Within G₀W₀@r2SCAN, Al4CON2 (space group #121) is found to have a calculated least direct gap by G0W0 with spin-orbit coupling of 4.26 eV and a calculated excess of the least direct gap over the band gap by G0W0 with spin-orbit coupling of 0.56 eV.
AgZnInTe3 (space group #8) (temperature: 300, mass of: Te, mass: 79.0) was studied in Boltzmann equation in r2SCAN, with Te's mass set to 79, where its mean lattice thermal conductivity at 300 K by the Boltzmann equation in r2SCAN, with one element's mass changed equals 2.62 W/(m K), its lattice thermal conductivity in its best direction at 300 K by the Boltzmann equation in r2SCAN, with one element's mass changed equals 2.97 W/(m K), its lattice thermal conductivity in its worst direction at 300 K by the Boltzmann equation in r2SCAN, with one element's mass changed equals 2.33 W/(m K), its ratio of the best direction's lattice thermal conductivity to the worst's at 300 K by the Boltzmann equation in r2SCAN, with one element's mass changed equals 1.28, its mean lattice thermal conductivity with one isotope of each element at 300 K by the Boltzmann equation in r2SCAN, with one element's mass changed equals 2.63 W/(m K) and its mean width of the phonons, as a share of their frequency, at 300 K by the Boltzmann equation in r2SCAN, with one element's mass changed equals 3.45 %.
Within r2SCAN+rVV10, SrNd2Al2O7 (space group I4/mmm) is found to have a formation energy of -3.58 eV/atom.
Within r2SCAN with independent particles and G0W0's gap, where absorption reaches 1 per μm, Ba2MgH6 (space group P-3m1) (gap: G0W0, wavelength: 589, thickness: 500) (remark: by direct transitions alone, 0.19 eV above the indirect gap) is found to have a photon energy at which absorption reaches 1 per μm of 5.10 eV.
NbReSi (space group #46) was studied in r2SCAN, from the optical spectrum, where its plasma energy of the free electrons equals 1.76 eV.
the K2LiInAs2 (010) surface (space group #64) was studied in r²SCAN, where its surface energy equals 0.16 J/m2.
Within HSE, Hg2Zn2Te3S (space group #5) is found to have a calculated least direct gap of 0.99 eV.
InGaN2 (space group #122) was studied in G₀W₀@r2SCAN, where its calculated excess of the least direct gap over the band gap by G0W0, before the exciton equals 0.00 eV.